DFT-PBEsol gives C at a vacancy of Ni near Ni on Si's site in NiSi₂ in Fm3̄m (remark: not checked against measurements; the real crystal may never be dilute in its defects; may not be converged with the cell's size; may depend on the cell's size) a formation energy relative to that of C on Si's site of -0.83 eV.